## bare anatase TiO<sub>2</sub>(101) slab, ordered monolayer of the amine C18H39N (R-NH2 → RNH2*, R = octadecyl), 5.17 molecules per square nanometre, with 2 in the computational cell
rev-vdW-DF2 results
remark: this kind of calculation missed its lab check
monolayer thickness (top atom of the uncoated surface to top atom of the molecules, excluding H): 22.0 Å

## pristine Cu(111), reaction HfCp(NMe2)3 → C11H22HfN3* + H* (by C-H scission; HfCp(NMe2)3 = (cyclopentadienyl)tris(dimethylamido)hafnium) at a full inhibitor layer of aniline (bound by aniline → C6H6N* + ½ H2; 5.4 per nm²), less one molecule per cell,, surface cell area 1.48 nm², p = 10 Pa
transition-state theory on rev-vdW-DF2//r2SCAN+rVV10 results
remark: not checked against measurements; a product has no bond to the surface, and might desorb; an unconfirmed saddle; with estimated vibrations
log10(k<sub>rev</sub>/s⁻¹) at 250 °C: -3.2

## niobium in Im-3m, no. 229
RPBE on rescaled r2SCAN geometries results
remark: not checked against measurements
bulk ballistic conductance per unit area along [1-1-1] at 300 K: 1.84 ×10¹⁵ S/m²

## interstitial C near the interface of SiO2 on the polar faces of 4H-SiC, 3.3 Å into the amorphous SiO2 from interface 1, the Si face, (0001), of 4H-SiC against SiO2, bonded to 1 O + 1 Si at charge +2, bonded to 1 O + 2 Si at charge -2
TASK results
remark: one site in one model; includes a wider rearrangement of the stack; the same calculation in HSE06 missed its lab check
+1/0 CTL referenced to the 4H-SiC VBM: 0.38 eV
0/-1 CTL referenced to the 4H-SiC VBM: 2.37 eV

## α-cristobalite SiO2(101) with 4.9 single silanols per nm², reaction O-H* + ZrCl4 → O-ZrCl3* + HCl (first ligand exchange), 1.63 nm² cell
transition-state theory on rev-vdW-DF2//r2SCAN+rVV10 results
remark: r2SCAN+rVV10 missed its lab check on barriers; a lower path may exist; the saddle may be that of another motion
log10 of the number of barrier crossings per second per free site from the gas at 1 Torr, 300 °C: 4.3
log10 of the number of barrier crossings per second per free site from the gas at 1 Torr, 400 °C: 3.8
log10 of the rate coefficient in s⁻¹ for crossing the barrier out of the adsorbed state at 100 °C: 7.1
log10 of the rate coefficient in s⁻¹ for crossing the barrier out of the adsorbed state at 200 °C: 8.5
log10 of the rate coefficient in s⁻¹ for crossing the barrier out of the adsorbed state at 300 °C: 9.5
log10 of the rate coefficient in s⁻¹ for crossing the barrier out of the adsorbed state at 400 °C: 10.2

## hydroxylated α-Al<sub>2</sub>O<sub>3</sub>(0001) surface (15.3 bridging OH nm⁻²), reaction O-H* + O-Zr(NMe2)3* → (O)2Zr(NMe2)2* + HNMe2 (later ligand exchange; following O-H* + Zr(NMe2)4 → O-Zr(NMe2)3* + HNMe2; the grafted Zr is bonded to one O and two OH of the surface), surface cell area 1.37 nm²
transition-state theory on ωB97M-V//r2SCAN+rVV10 results
remark: r2SCAN+rVV10 missed its lab check on barriers; the products lie above the transition state
log10 of the rate constant in s⁻¹ at 100 °C: 11.4
log10 of the rate constant in s⁻¹ at 200 °C: 11.7
log10 of the rate constant in s⁻¹ at 300 °C: 11.8
log10 of the rate constant in s⁻¹ at 400 °C: 11.9

## wurtzite AlN with 25% Sc on the cation sublattice, (0001) film, +3% biaxial strain, one Al<sub>36</sub>Sc<sub>12</sub>N<sub>48</sub> SQS
r2SCAN+rVV10 results
remark: not checked against measurements
longitudinal acoustic velocity along c (open circuit): 8.84 km s⁻¹

## ZnTe in F-43m, interstitial Na, with the pure elements as reservoirs
HSE06 results
remark: a lower state may be missing; not checked against measurements
defect formation enthalpy with the Fermi energy at midgap: 0.09 eV
lowest-formation-energy charge state at midgap: 1 e
ΔE<sub>f</sub>(q = +1) with the Fermi energy at the VBM: -1.07 eV

## amorphous Si<sub>40</sub>O<sub>40</sub>N<sub>18</sub>C<sub>10</sub>H<sub>14</sub> cell representing SiOCN with 11 at.% H, reaction Si-C + HF → Si-F + H-C of one molecule with one Si-C bond, at one 1.98 Å bond picked for a low transition state, with the attacked Si bonded to 2 O, 1 N and 1 C, and the leaving C to 2 H and 2 Si at angles of 97°, 109° and 140° to the bond, in the product
r2SCAN+rVV10 results
remark: the glass is a bond-switching model
Bader atomic charge Q of the attacked silicon centre: 3.24 e
atoms-in-molecules (AIM) net charge of the leaving carbon: -0.78 e
atoms-in-molecules (AIM) net charge of the molecule's fluorine: -0.85 e
Bader charge on the transferred H atom: 0.06 e

## clean Si(001)-(2×1) under +3.0% biaxial strain, reaction C (adatom) + Si (top layer) → C (top layer) + Si (adatom) (incorporation of an adatom), surface cell area 2.51 nm²
r2SCAN+rVV10 results
mean C–host bond length (C as an adatom): 1.83 Å
mean bond length ⟨d(C–host)⟩ for C in the first surface layer: 1.85 Å

## B-doped SiGe (F-43m, 7.3×10²⁰ cm⁻³, 3.12% of Ge sites substituted), neutral dopants arranged periodically in an ordered alloy, fixed undoped r2SCAN cell, without spin-orbit interaction
r²SCAN results
remark: the same calculation in HSE06 missed its lab check
calculated E<sub>g</sub>(doped) − E<sub>g</sub>(undoped), taken between host-like band edges: -0.017 eV

## amorphous InGaZnO_x (In/Ga/Zn molar ratio 1/2/1), O atom (bonded to 3 Ga at 1.86 to 2.03 Å), non-defective cell, melt-quench realization 3
LAK on r2SCAN geometries results
remark: such values missed their lab check; a learned potential made the glass
¹⁷O quadrupolar coupling constant C_Q: 5.39 MHz

## electron-impact fragmentation of S(NH<sub>2</sub>)<sub>2</sub> gas into the positive ion H<sub>2</sub>NS⁺ and the negative ion NH<sub>2</sub>⁻
PBE0-D3(BJ)//ωB97X-D3(BJ) results
remark: not checked against measurements
thermodynamic threshold energy at 0 K: 10.81 eV

## the aqueous cleavage of the In-N bond of InCl2(H2O)-NH2 (a cluster model of InN) by OH⁻, 3 further explicit waters, etchant at 1 mol/L, hydrolysis
ωB97M-V/SMD//B3LYP-D4 results
remark: this method missed its lab check; the metal has fewer neighbors than in many solids, so may react far more easily than its film; the metal may hold too few waters; ωB97M-V's barriers on metals are below measured ones
gas-phase electronic contribution to ΔG‡ at 25 °C: 22.4 kJ/mol
continuum solvation contribution to ΔG‡ at 25 °C: 20.1 kJ/mol
ZPE correction to the activation free energy at 25 °C: -2.2 kJ/mol
thermal enthalpy correction to ΔG‡ (excluding ZPE) at 25 °C: -1.1 kJ/mol
−TΔ‡S (25 °C): 2.1 kJ/mol

## diamond (carbon), O<sub>C</sub>, charge q = 0, 2S = 2, n<sub>def</sub> = 1×10²⁰ cm⁻³
HSE06 (partly with r2SCAN force constants) + T-matrix and Boltzmann transport results
remark: the same calculation in r2SCAN missed its lab check; leaves out scattering by the defect's spin or reorientation; from a small supercell, whose images affect the defect strongly
phonon thermal conductivity at 300 K with the defect's mass mismatch but unchanged force constants: 2240 W/mK
lattice thermal conductivity at 300 K with defect scattering from force-constant changes only: 934 W/mK

## formation of [In(C<sub>3</sub>H<sub>4</sub>N<sub>2</sub>)(H<sub>2</sub>O)<sub>5</sub>]³⁺ from [In(H<sub>2</sub>O)<sub>6</sub>]³⁺ and C<sub>3</sub>H<sub>4</sub>N<sub>2</sub> in water with loss of H<sub>2</sub>O, ligand, in any protonation state: imidazole
LC-ωPBE-D3(BJ)/SMD//B3LYP-D4 with no outer waters results
remark: the same calculation in ωB97M-V/SMD missed its lab check; the method's mean absolute error on like measurements is 8.8 log units
log10 of the complex formation constant at 25 °C: 7.8